half-Heusler LuNiSb in F-43m, #216 by PET-OMat-S (machine-learned potential) => energy of formation -0.88 eV/atom
InSbNAs in P3m1, #156 by GGA-PBEsol => energy of formation 0.33 eV/atom
AuPd2Sn in P-6m2, #187 by r2SCAN meta-GGA => energy of formation -0.21 eV/atom
Hf2Au in I4/mmm, #139 by PET-OMAD-S (machine-learned potential) => energy of formation -0.45 eV/atom